compound & system & functional & average length of the stretching bonds [Å] \\
\hline
SiO$_2$(101) (α-cristobalite, 4.9 single silanols/nm²) & band of the Si-O stretch of OH bonded to Si (mixed with the bend of OH bonded to Si; motion of the slab's own bonds; one mode per cell) at the reacting site before the step Hf-O-H* + Hf(NMe2)4 → Hf-O-Hf(NMe2)3* + HNMe2 (earlier: HfCl4 binds at O-H and loses Cl as HCl, then H2O replaces the grafted group's Cl with OH, releasing HCl (three times)), in-plane cell area of 1.6 nm² & rev-vdW-DF2 & 1.628 \\